Calculated properties

Calculations on the reaction SiHF2* → SiF2* + H* on Ru(0001) with r²SCAN+rVV10//rev-vdW-DF2 (remark: the same calculation in rev-vdW-DF2 missed its lab check) yield a reaction barrier measured from the adsorbed reactant of 0.03 eV.
Calculations on the gas-phase DEA channel Mo(allyl) + e⁻ → allyl⁻ + Mo with B2GP-PLYP-D3(BJ)//ωB97X-D3(BJ) (remark: not checked against measurements) yield a thermodynamic threshold energy at 0 K of 1.54 eV.
Calculations on the unimolecular dissociation pathway As(SiH3)2⁻ → SiH3⁻ + As(SiH3) in vacuum with ωB97M-V//ωB97X-D3(BJ) (remark: not checked against measurements) yield a reaction energy for dissociation at 0 K of 3.40 eV.
Calculations on the reaction 1/2 Cl2(g) → Cl(surface) on Mo(100) surface carrying 10.1 adsorbed chlorine atoms per nm², with no termination before adsorption (0.79 nm² cell) with RPBE//r²SCAN+rVV10 (remark: r2SCAN+rVV10 missed its lab check; r2SCAN+rVV10's magnetism here may be an artefact) yield a ΔEr averaged over coverage from 0 to this value of -2.28 eV and a mean differential reaction energy over the coverage step from 7.6 per nm² to this coverage of -1.42 eV.
With r²SCAN+rVV10, we obtain for lone Ru atom on a substrate-free pristine 1T-PtSe2 single layer (at the transition state for passing through) an atom-to-midplane distance of the sheet of 2.22 angstrom, a Ru Bader charge of 0.39 e, a Hirshfeld-partitioned spin magnetization on Ru of 1.11 μ_B, a total magnetic moment of 2 μ_B, a shortest Ru-Se distance of 2.36 angstrom and a shortest Ru-Pt distance of 2.67 angstrom.
With r²SCAN on r²SCAN+rVV10 geometries, we obtain for a surface N atom (bonded to 3 Al, and to Si of the adsorbate; level with the adsorbate-free surface's top heavy atom) beside reacted SiH4 (split into SiH3 (on N) and H (on Al)) on bare AlN (10-10) substrate (coverage 1.08 per nm²) (remark: other products may be lower) a Bader charge on N in the ground state of -2.39 e and a QTAIM charge of N in the presence of the core hole, including the hole's charge of -1.78 e.
Calculations on La–Sc co-doped polar o-phase HfO2 (Pca2_1) with La on 3.12% and Sc on 3.12% of cation sites, compensated by vacancies on 1.56% of O sites (stress-free, one quasi-random Hf30LaScO63 cell, uniform polarization reversal with the polar and spacer layers swapping roles) with PBEsol (remark: the same calculation in r2SCAN+rVV10 missed its lab check; another path to the same state is lower; real films switch at far lower fields) yield a forward intrinsic coercive field (maximum-slope estimate from the switching path) of 16.5 MV/cm and an intrinsic coercive field for backward switching, from the steepest slope of the energy path of 14.5 MV/cm.
With HSE06, we obtain for a vacancy of O next to a vacancy of O in HfSiO4 (space group I41/amd) (charge -1, spin 1/2, about C1 symmetry, nucleus: Hf with 7 O at 2.11 to 2.28 Å, 3.49 Å from the atom with the most spin) (remark: this charge is never the stable one) a site spin magnetisation (Voronoi-cell integration) of 0.131 electrons, a s-projected spin magnetization within the atom's PAW sphere of 0.002 electrons, a l = 1 component of the spin population in the atom's PAW sphere of 0.003 electrons and a d-projected spin magnetization within the atom's PAW sphere of 0.097 electrons.